monoclinic CaCoGa4 (P21/m), point defect Ca_i^{×}, 24-atom cell, from the pure elements by HSE (remark: doubtful: it includes the strain energy of another functional's geometry) -> E_form 1.82 eV
Rb2Ti6O13 (C2/m), neutral Ti vacancy (site 1 of 3), 42-atom cell, from the pure elements by r2SCAN+D3(BJ) (remark: doubtful: it includes the strain energy of another functional's geometry) -> E_form 13.91 eV
SrZnO2 (P3121), neutral Sr vacancy, 36-atom cell, from the pure elements by HSE (remark: doubtful: it includes the strain energy of another functional's geometry) -> E_form 8.96 eV
trigonal Br3FrRb2 (P-3m1), point defect Fr_Rb^{×}, 24-atom cell, from the pure elements by r²SCAN -> E_form 0.17 eV
VPd5As (P4/mmm), neutral As vacancy, 28-atom cell, from the pure elements by r²SCAN -> E_form 2.14 eV
monoclinic Cr2N5Zr3 (C2/m), point defect V_Zr^{×} (site 2 of 2), 30-atom cell, from the pure elements by SOGGA (remark: doubtful: it includes the strain energy of another functional's geometry) -> E_form 3.58 eV
monoclinic lithium monoarsenide (P21/c), point defect H_i^{×}, 32-atom cell, Li-rich by GGA-PBEsol -> E_form 0.99 eV
tetragonal AlCoTi (I4mm), point defect V_Co^{×}, 27-atom cell, from the pure elements by vdW-DF-C09 (remark: doubtful: it includes the strain energy of another functional's geometry) -> E_form 1.58 eV
MgZr4Cu (P4/mmm), neutral Cu vacancy, 24-atom cell, from the pure elements by HSE (remark: doubtful: it includes the strain energy of another functional's geometry) -> E_form 1.08 eV
hexagonal HfRhSn (P-62c), point defect V_Sn^{×}, 36-atom cell, from the pure elements by HSE (remark: doubtful: it includes the strain energy of another functional's geometry) -> E_form 3.24 eV
Ti3NbRu4 (P4/mmm), neutral Ti vacancy (site 1 of 2), 32-atom cell, from the pure elements by GGA-PBEsol (remark: doubtful) -> E_form 3.21 eV
tetragonal AuPt (P4/nmm), point defect N_i^{×}, 36-atom cell, Pt-rich by GGA-PBEsol (remark: doubtful) -> E_form 2.85 eV
tetragonal PRh3Y (I4mm), point defect V_Rh^{×} (12-fold site), 25-atom cell, from the pure elements by r²SCAN -> E_form 1.84 eV
triclinic MgNZr6 (P-1), point defect Zr_i^{×}, 24-atom cell, from the pure elements by PET-OMat-S (machine-learned potential) -> E_form 2.05 eV
La2PdZn4Ga3 (P-4m2), neutral Ga-on-La antisite, 30-atom cell, from the pure elements by MACE-MPA-0 (machine-learned potential) -> E_form 2.99 eV
CdHg3Zn2S6 (P3m1), neutral S-on-Hg antisite (site 3 of 3), 36-atom cell, from the pure elements by GGA-PBEsol -> E_form 2.10 eV